Formula & Space group & Functional & Remark & Highest zone-center phonon [cm⁻¹] \\
\hline
CdPbSTe & R3m, rhombohedral & PET-OMAD-S (machine-learned potential) & without LO-TO splitting & 220 \\